Calculated properties

## TlN2F (Cm)
r²SCAN + SOC results
valence-band spin-splitting energy: 20 meV
spin splitting of the conduction band: 7 meV
k-linear conduction-band spin-splitting coefficient: 0.27 eV Å

## C6H8O5 (#13)
r²SCAN + SOC results
valence-band spin-splitting energy: 0.00 meV
linear-in-k valence-band spin-splitting parameter: 0.00 eV Å
spin splitting of the conduction band: 0.00 meV
k-linear conduction-band spin-splitting coefficient: 0.00 eV Å

## CaCuSbTe3 (#11)
r²SCAN + SOC results
valence-band spin-splitting energy: 0.00 meV
linear-in-k valence-band spin-splitting parameter: 0.00 eV Å
spin splitting of the conduction band: 0.00 meV
k-linear conduction-band spin-splitting coefficient: 0.00 eV Å

## LiNbO2 (lithium niobite) (#160)
r²SCAN + SOC results
valence-band spin-splitting energy: 0.00 meV
spin splitting of the conduction band: 0.00 meV

## C3H14AgClN6OS3 (#2)
r²SCAN + SOC results
valence-band spin-splitting energy: 0.00 meV
linear-in-k valence-band spin-splitting parameter: 0.00 eV Å
spin splitting of the conduction band: 0.00 meV
k-linear conduction-band spin-splitting coefficient: 0.00 eV Å

## Sr2HfO4 (#138)
r²SCAN + SOC results
valence-band spin-splitting energy: 0.00 meV
linear-in-k valence-band spin-splitting parameter: 0.00 eV Å
spin splitting of the conduction band: 0.00 meV
k-linear conduction-band spin-splitting coefficient: 0.00 eV Å

## Al2SnSe4 (#66)
r²SCAN + SOC results
valence-band spin-splitting energy: 0.00 meV
linear-in-k valence-band spin-splitting parameter: 0.00 eV Å
spin splitting of the conduction band: 0.00 meV
k-linear conduction-band spin-splitting coefficient: 0.00 eV Å

## WSb2O6 (#41)
r²SCAN + SOC results
valence-band spin-splitting energy: 0.00 meV
spin splitting of the conduction band: 130 meV
k-linear conduction-band spin-splitting coefficient: 0.50 eV Å

## Cs2Al2O(OH)6 (#41)
r²SCAN + SOC results
valence-band spin-splitting energy: 0.00 meV
spin splitting of the conduction band: 0.00 meV

## CsPH2Cl8 (#2)
r²SCAN + SOC results
valence-band spin-splitting energy: 0.00 meV
linear-in-k valence-band spin-splitting parameter: 0.00 eV Å
spin splitting of the conduction band: 0.00 meV
k-linear conduction-band spin-splitting coefficient: 0.00 eV Å

## Na5CuO2Te (#123)
r²SCAN + SOC results
valence-band spin-splitting energy: 0.00 meV
linear-in-k valence-band spin-splitting parameter: 0.00 eV Å
spin splitting of the conduction band: 0.00 meV
k-linear conduction-band spin-splitting coefficient: 0.00 eV Å

## Cs3Na2Cl5 (Immm)
r²SCAN + SOC results
valence-band spin-splitting energy: 0.00 meV
linear-in-k valence-band spin-splitting parameter: 0.00 eV Å
spin splitting of the conduction band: 0.00 meV
k-linear conduction-band spin-splitting coefficient: 0.00 eV Å

## Ba3CdGe2O8 (#164)
r²SCAN + SOC results
valence-band spin-splitting energy: 0.00 meV
linear-in-k valence-band spin-splitting parameter: 0.00 eV Å
spin splitting of the conduction band: 0.00 meV
k-linear conduction-band spin-splitting coefficient: 0.00 eV Å

## frankdicksonite (barium fluoride)
r²SCAN + SOC results
valence-band spin-splitting energy: 0.00 meV
linear-in-k valence-band spin-splitting parameter: 0.00 eV Å
spin splitting of the conduction band: 0.00 meV
k-linear conduction-band spin-splitting coefficient: 0.00 eV Å

## ordered Hf0.25Zr0.75O2 (#1)
r²SCAN + SOC results
valence-band spin-splitting energy: 0.00 meV
spin splitting of the conduction band: 32 meV

## RaHf(BO3)2 (#167)
r²SCAN + SOC results
valence-band spin-splitting energy: 0.00 meV
linear-in-k valence-band spin-splitting parameter: 0.00 eV Å
spin splitting of the conduction band: 0.00 meV
k-linear conduction-band spin-splitting coefficient: 0.00 eV Å